Within r2SCAN meta-GGA, Zr substituting for Hf in HfVCo4 (space group F-43m) (1 in 4) (remark: doubtful) is found to have a substitution energy of 0.15 eV.
A Sb atom occupying a Bi lattice site in Bi₃Y₄ (space group I4̄3d, No. 220) (1 in 12) was studied in r2SCAN meta-GGA, where its substitution energy equals -0.63 eV.
Within HSE06 hybrid DFT, I substituting for S (site 1 of 2) in Zn5S2SeTe2 (space group Cm) (1 in 6) (remark: doubtful: it includes the strain energy of another functional's geometry) is found to have a substitution energy of 2.34 eV.
Within DFT (PBEsol), Cu substituting for Cd (site 1 of 3) in Cd5S3Se2 (space group C2) (1 in 15) is found to have a substitution energy of 1.52 eV.
Within optB88-vdW, an I atom occupying a Te lattice site in TaSiTe (space group P4/nmm, No. 129) (1 in 8) is found to have a substitution energy of 0.33 eV.
Within PET-MAD-S 1.6 (machine-learned potential), a Pb atom occupying a Mg lattice site in ZnAg₂Sc₄Mg (space group R3̄m, No. 166) (1 in 4) is found to have a substitution energy of -0.88 eV.
Within DFT-LDA, In substituting for Sn (next to 2 Ge and 2 Si) in SnGe4Si (space group P1) (1 in 4) (remark: doubtful: it includes the strain energy of another functional's geometry) is found to have a substitution energy of 0.39 eV.
A B atom occupying a N lattice site (next to 5 Sc and 1 Ti) in TiSc₂N₃ (space group I4/mmm, No. 139) (1 in 15) was studied in PET-OMat-S (machine-learned potential), where its substitution energy equals 4.44 eV.
Within r2SCAN+D3(BJ)-ATM, a Ga atom occupying a Zn lattice site in ZnNb₄C₂P (space group P6̄m2, No. 187) (1 in 4) is found to have a substitution energy of -0.77 eV.
A Ba atom occupying a Ca lattice site in Y₃Ca (space group P6₃/mmc, No. 194) (1 in 6) was studied in HSE06 hybrid DFT (remark: doubtful: it includes the strain energy of another functional's geometry), where its substitution energy equals 0.35 eV.
A Co atom occupying a Pt lattice site (12-fold site) in Pt₃Ti₅ (space group P4̄m2, No. 115) (1 in 12) was studied in HSE06 hybrid DFT, where its substitution energy equals 2.67 eV.
Within SevenNet-l3i5 (machine-learned potential), an Ag atom occupying a Pb lattice site (site 1 of 2) in NbZrPb₂O₆ (space group R3m, No. 160) (1 in 8) is found to have a substitution energy of 0.05 eV.
Within SevenNet-l3i5 (machine-learned potential), a Ge atom occupying a Ga lattice site in GaCd₂AgTe₄ (space group I4̄2m, No. 121) (1 in 4) is found to have a substitution energy of 0.94 eV.
A Sb atom occupying a Bi lattice site (site 3 of 3) in InBi₃S₆ (space group Cm, No. 8) (1 in 9) was studied in HSE06 hybrid DFT (remark: doubtful: it includes the strain energy of another functional's geometry), where its substitution energy equals 0.30 eV.
A Sc atom occupying a Zr lattice site in Al₅Ni₂Zr (space group C2/m, No. 12) (1 in 4) was studied in r2SCAN meta-GGA, where its substitution energy equals 0.45 eV.
A Ge atom occupying a S lattice site in GaS (space group R3̄m, No. 166) (1 in 14) was studied in DFT-LDA (remark: doubtful: it includes the strain energy of another functional's geometry), where its substitution energy equals 3.04 eV.
An Al atom occupying a Cd lattice site in CdMgRb₂F₆ (space group P4/mmm, No. 123) (1 in 4) was studied in MACE-MPA-0 (machine-learned potential), where its substitution energy equals -4.16 eV.
Within MS-B86bl, a Ga atom occupying a Nb lattice site in NbS (space group P3m1, No. 156) (1 in 18) (remark: doubtful: it includes the strain energy of another functional's geometry) is found to have a substitution energy of 2.09 eV.
A Ga atom occupying a Si lattice site (9-fold site) in Pd₆LaSi₄ (space group P6̄m2, No. 187) (1 in 12) was studied in rev-vdW-DF2 (remark: doubtful: it includes the strain energy of another functional's geometry), where its substitution energy equals -0.21 eV.
Sn substituting for Se in 2H-WSe2 (space group P63/mmc) (1 in 16) was studied in rVV10, where its substitution energy equals 2.75 eV.
Within r2SCAN meta-GGA, a Pt atom occupying a Co lattice site in Heusler AlCo₂Ti (space group Fm3̄m, No. 225) (1 in 16) is found to have a substitution energy of -1.20 eV.
P substituting for C (site 3 of 3) in TaNb5C6 (space group P-3m1) (1 in 24) was studied in HSE06 hybrid DFT (remark: doubtful: it includes the strain energy of another functional's geometry), where its substitution energy equals 1.31 eV.
A Mn atom occupying a Co lattice site (6-fold site) in Co₂NiO₄ (space group Imma, No. 74) (1 in 8) was studied in HSE06 hybrid DFT (remark: doubtful: the run may have ended in a false, metastable or unconverged electronic or spin state), where its substitution energy equals -1.26 eV.
A C atom occupying a B lattice site (6-fold site) in IrB₃ (space group P6₃/mmc, No. 194) (1 in 54) was studied in r2SCAN meta-GGA, where its substitution energy equals 2.49 eV.